According to r2SCAN+SOC, Ag1 In4 Mg5 (110) (P4/mmm) (6.9 Å slab) has a D(E) averaged from about 0.2 eV below to about 0.2 eV above E_F of 0.498 states/eV per atom.
At the SCAN+rVV10 level, N1 Sc2 (001) (I41/amd) (4.7 Å slab) shows a D(E) averaged from about 0.2 eV below to about 0.2 eV above E_F of 0.856 states/eV per atom.
According to PBEsol, a (100) film of Mg1 P1 Sn1 (thickness: approx. 9 Å, indexing: ordered cell, substitution: In for outermost Mg) (remark: doubtful) has a D(E) averaged from about 0.2 eV below to about 0.2 eV above E_F of 0.572 states/eV per atom.
At the SCAN+rVV10 level, the (11-20) surface of AlSnS2 (R-3m) (6.9 Å film) shows a D(E) averaged from about 0.2 eV below to about 0.2 eV above E_F of 0.203 states/eV per atom.
According to r2SCAN+SOC, Hf1 Mo2 Ta6 (001) (C2/m) (9.4 Å slab) has a D(E) averaged from about 0.2 eV below to about 0.2 eV above E_F of 0.883 states/eV per atom.
According to r2SCAN, Cr1 Hf2 N3 (001) (Immm) (13.8 Å slab) has a D(E) averaged from about 0.2 eV below to about 0.2 eV above E_F of 0.228 states/eV per atom, a degree of spin polarisation around E_F of 10.34 % and a largest atomic spin magnetic moment of 2.707 μ_B.
According to r2SCAN+D3(BJ)-ATM, the (110) surface of Ti4RuAg (P4/mmm) (8.5 Å film) has a D(E) averaged from about 0.2 eV below to about 0.2 eV above E_F of 0.971 states/eV per atom.
According to r2SCAN+SOC, Ir1 La1 P2 Ru1 (100) (P4/nmm) (4.2 Å slab) (remark: doubtful) has a D(E) averaged from about 0.2 eV below to about 0.2 eV above E_F of 0.638 states/eV per atom.
According to r2SCAN, Al2 Pd2 Zn3 (100) (C2/m) (8.7 Å slab) has a D(E) averaged from about 0.2 eV below to about 0.2 eV above E_F of 0.362 states/eV per atom.
At the HSE06 level, a (101) film of Nb2 Ta5 (~10 Å thick ({710} of the parent cubic lattice), outermost Ta replaced by V) shows a D(E) averaged from about 0.2 eV below to about 0.2 eV above E_F of 0.788 states/eV per atom.
At the PBEsol level, Rh1 Ru1 Si2 Sr1 (100) (I-4m2) (8.3 Å slab) shows a D(E) averaged from about 0.2 eV below to about 0.2 eV above E_F of 0.612 states/eV per atom.
At the r2SCAN level, Ag1 Ca1 Sr1 (001) (C2/m) (7.2 Å slab) shows a D(E) averaged from about 0.2 eV below to about 0.2 eV above E_F of 0.928 states/eV per atom.
At the AM05 level, Al1 La2 Si1 (P21/m) shows a D(E) averaged from about 0.2 eV below to about 0.2 eV above E_F of 0.918 states/eV per atom.
According to HSE06, In1 Rh2 Y3 (P4/mmm) has a D(E) averaged from about 0.2 eV below to about 0.2 eV above E_F of 0.299 states/eV per atom.
According to r2SCAN, Ag1 Bi1 Ni3 Sn2 (010) (Cm) (4.2 Å slab) has a D(E) averaged from about 0.2 eV below to about 0.2 eV above E_F of 0.808 states/eV per atom.
According to mBEEF, Mo4 V1 (R-3m) has a D(E) averaged from about 0.2 eV below to about 0.2 eV above E_F of 0.520 states/eV per atom.
According to r2SCAN+SOC, Al1 Pd1 Ti1 Zn1 (F-43m) has a D(E) averaged from about 0.2 eV below to about 0.2 eV above E_F of 0.467 states/eV per atom and a Fermi-surface average of v_F of 4.325 10⁵ m/s.
At the r2SCAN+rVV10 level, As2 Ni4 Yb1 (001) (P42/mnm) (7.4 Å slab) shows a D(E) averaged from about 0.2 eV below to about 0.2 eV above E_F of 1.371 states/eV per atom.
According to HSEsol, Cu8 Ga6 Ni1 (0001) (R-3) (9.9 Å slab) has a D(E) averaged from about 0.2 eV below to about 0.2 eV above E_F of 0.256 states/eV per atom.
At the PBEsol level, Ni1 Te1 (11-20) (R3m) (5.2 Å slab) shows a D(E) averaged from about 0.2 eV below to about 0.2 eV above E_F of 0.705 states/eV per atom.
At the r2SCAN+rVV10 level, Al2 La1 Mg1 Pt4 (11-20) (R-3m) (4.3 Å slab) (remark: doubtful) shows a D(E) averaged from about 0.2 eV below to about 0.2 eV above E_F of 0.456 states/eV per atom.
At the r2SCAN+SOC level, Ge6 Mo1 Zr2 (001) (C222) (20.6 Å slab) (remark: doubtful) shows a D(E) averaged from about 0.2 eV below to about 0.2 eV above E_F of 0.382 states/eV per atom.
According to HSE06, TaPd5Al4 (P4/mmm) has a D(E) averaged from about 0.2 eV below to about 0.2 eV above E_F of 0.345 states/eV per atom.
According to r2SCAN+SOC, Ca1 In2 Pd1 (Cmcm) has a D(E) averaged from about 0.2 eV below to about 0.2 eV above E_F of 0.385 states/eV per atom.
According to HSE06, La2 Pd6 Sn1 (10-11) (P-3m1) (15.4 Å slab) has a D(E) averaged from about 0.2 eV below to about 0.2 eV above E_F of 0.441 states/eV per atom.
According to PBEsol, a (001) film of Au3 Pd4 (~10 Å thick ({110} of the parent cubic lattice), outermost Pd replaced by Pt) has a D(E) averaged from about 0.2 eV below to about 0.2 eV above E_F of 1.258 states/eV per atom.
According to PBEsol, Mo1 Ta7 (11-20) (R-3m) (9.2 Å slab) has a D(E) averaged from about 0.2 eV below to about 0.2 eV above E_F of 1.163 states/eV per atom.
At the HSE06 level, MnPt2Sn4 (R-3m) shows a D(E) averaged from about 0.2 eV below to about 0.2 eV above E_F of 0.262 states/eV per atom, a degree of spin polarisation around E_F of 10.41 % and a largest atomic spin magnetic moment of 4.310 μ_B.
At the HSE06 level, Au3 Ga6 Sr2 (10-10) (P-62m) (13.6 Å slab) shows a D(E) averaged from about 0.2 eV below to about 0.2 eV above E_F of 0.308 states/eV per atom.
According to PBEsol, As1 Au1 Te1 (100) (C2/m) (17.2 Å slab) has a D(E) averaged from about 0.2 eV below to about 0.2 eV above E_F of 0.213 states/eV per atom.
According to r2SCAN+SOC, Ba2TaS2Se2 (I4/mmm) has a D(E) averaged from about 0.2 eV below to about 0.2 eV above E_F of 0.459 states/eV per atom.
According to HSE06, Cu1 Ni1 Ta1 (P-6m2) has a D(E) averaged from about 0.2 eV below to about 0.2 eV above E_F of 0.531 states/eV per atom and a Fermi-surface average of v_F of 6.182 10⁵ m/s.